We ran r²SCAN+rVV10 on CdGePb₂O₄ [I4mm, #107] and found that its heat of formation is -1.08 eV atom⁻¹.